DFT results

Al2Zr3Te8Cl2 [P-3m1]
functional: DFT (r2SCAN)
density: 4.75 g/cm³
energy above competing phases: 12 meV/atom
cohesive energy: 4.07 eV/atom
states at Fermi level: 0.06 per eV per atom

Li5Sc2TaO8 [C2]
functional: DFT (r2SCAN)
density: 4.66 g/cm³
cohesive energy: 5.88 eV/atom

SrCaN [C2/m]
functional: optB86b-vdW
density: 3.02 g/cm³
energy above competing phases: 4 meV/atom
states at Fermi level: 0.32 per eV per atom

SbSeI (antimony selenide iodide) [P3m1]
functional: r2SCAN+D4
density: 5.46 g/cm³
expt.: SbSeI (Pnma): density 5.8 g/cm³ (single crystal)